Simulation summary

ScNiB3 in Cmcm by r²SCAN → formation enthalpy -0.60 eV atom⁻¹
BiMgO3 in R-3 by r²SCAN → formation enthalpy -1.75 eV atom⁻¹
Ag6ZnAl3 in P21/m by r²SCAN → formation enthalpy -0.04 eV atom⁻¹
MgZn2SeO6 in C2/c by r²SCAN → formation enthalpy -1.52 eV atom⁻¹
TaNb3Ni2 in Fmm2 by r²SCAN → formation enthalpy -0.19 eV atom⁻¹
Na4Pt3RhO8 in C2/m by r²SCAN → formation enthalpy -1.13 eV atom⁻¹
Ca(OH)I·4H2O in P-1 by r²SCAN+rVV10 → formation enthalpy -1.33 eV atom⁻¹
Cs2RbK3F6 in C2/m by r²SCAN → formation enthalpy -2.87 eV atom⁻¹
Hf2PN in P63/mmc by r²SCAN → formation enthalpy -1.57 eV atom⁻¹
ScZr2Si2 in P4/mbm by r²SCAN → formation enthalpy -0.87 eV atom⁻¹
MgPd6In in P-6m2 by r²SCAN → formation enthalpy -0.46 eV atom⁻¹
CsCdRuCl6 in C2 by r²SCAN+rVV10 → formation enthalpy -1.36 eV atom⁻¹